DFT results

formula; space group; system; functional; remark; result
bare In0.5Ga0.5As(110); -; "etch step *InCl2 + Cl2(g) → *InCl2-Cl + Cl (on 1 As and 1 In) (Cl2 splitting its Cl-Cl bond; once the site has reacted with 2 Cl2), 1.46 nm² cell"; r2SCAN+rVV10; "the alloy is an ordered stand-in; the saddle may be that of another motion"; "zero-point correction to the activation barrier (from an intermediate) -0.01 eV; zero-point correction to the transition-state energy (relative to the separated reactants) 0.02 eV"
rearranged, initially bare monoclinic HfO₂(001) surface at an adsorbed HCl coverage of 2.8 nm⁻²; -; surface area of 1.05 nm² per cell; r2SCAN+rVV10; -; "mean Bader charge (added H bonded to 1 O) 0.63 e; mean H-O bond length (added H bonded to 1 O) 0.976 Å"
p(2×2)-O/Ir(111) (0.25 ML, fcc hollow); -; "Cl atom (in Cl5W; bonded to W; Cl-W 2.25 Å; one of 2 alike) of reacted WCl6 (split into Cl5W (on Ir and O) and Cl (on Ir)), adsorbate coverage of 0.98 per nm²"; r2SCAN+rVV10; other products may be lower; height above the adsorbate-free surface's top heavy atom 3.4 Å
copper; Fm3̄m; isolated [111] wire in vacuum, 1.27 nm in diameter,, 69 atoms/cell; RPBE on rescaled r2SCAN geometries; -; density of states at the Fermi level 0.442 states/(eV atom)